DFT results

[HSE06] zircon GdO₄V, (100) slab, 10.8 Å thick film: electron affinity = 4.04 eV
[LDA] CaCl₆CsMn [C2], (100) slab, 10.4 Å thick film: electron affinity = 6.06 eV
[r²SCAN+rVV10] MoPt₂Se₈V [P2], two-dimensional (2D) nanosheet, 2 monolayers: electron affinity = 4.84 eV
[r²SCAN] As₂CsKZn₂ [P3̄m1], (112̄0) slab, 10.5 Å thick film: electron affinity = 2.34 eV
[PBEsol] KLi₂SbSe₄ [I4̄2m], (100) slab, 10.5 Å thick film: electron affinity = 4.39 eV
[BEEF-vdW] Cl₆PoRb₂ [I4/m], (101) slab, 6.0 Å thick film: electron affinity = 3.47 eV
[PBEsol] AgOF [C2/m], (010) surface, 9.6 Å film: electron affinity = 5.41 eV
[LDA] CsKS [P4/nmm], (100) slab, 7.6 Å thick film: electron affinity = 1.67 eV
[PBEsol] Li₂Na₂PbSb₂, thin film exposing the (101̄1) face, approximately 8 Å thick, indexed in the ordered unit cell, with Cu on the outermost Li sites: electron affinity = 3.56 eV
[HSE12] AgBaInP₂ [C2/m], (110) slab, 8.1 Å thick film: electron affinity = 2.18 eV
[HSE06] La2GaN3 [C2/c], (001) surface, 17.8 Å film: electron affinity = 1.89 eV
[HSE06] S₃SnSr [R3̄], (112̄0) slab, 10.2 Å thick film: electron affinity = 4.43 eV
[mBEEF] Hf₃S₂Se₂Te₂ [C2], two-dimensional (2D) nanosheet, 2 monolayers: electron affinity = 5.16 eV
[PBEsol+D3] Cs₂H₆Si [P3̄m1], (112̄0) slab, 11.5 Å thick film: electron affinity = 1.62 eV
[PBEsol] KPbF2Br [Cmcm], (110) surface, 10.8 Å film: electron affinity = 1.41 eV
[PBEsol] Si [P21/m], (001) surface, 15.7 Å film, hydrogen-capped: electron affinity = 4.00 eV
[r²SCAN+rVV10] PtSSe [P3̄m1], two-dimensional (2D) nanosheet, 2 monolayers: electron affinity = 5.11 eV
[HISS] NiO₄Te [Imma], (110) slab, 6.4 Å thick film (remark: not the ground state): electron affinity = 5.39 eV
[r²SCAN+rVV10] MoSSe₃W [P2/m], two-dimensional (2D) nanosheet, 2 monolayers: electron affinity = 4.15 eV
[HSE06] InCrO3 [R-3], (0001) surface, 9.4 Å film: electron affinity = 2.79 eV
[SOGGA] MgAc2O4 [I4/mmm], (100) surface, 3.9 Å film: electron affinity = 1.52 eV
[r²SCAN] HfS₉SeSn₄, neutral selenium-on-sulfur antisite (Se_S) (site 3 of 9) in a sheet, 30-atom simulation cell: electron affinity = 5.58 eV
[r²SCAN+SOC] BrF₂K₃ [Immm], (100) slab, 4.3 Å thick film: electron affinity = 0.75 eV
[r²SCAN+rVV10] HfS₃SeZr [C2/m], two-dimensional (2D) nanosheet, 3 monolayers: electron affinity = 5.31 eV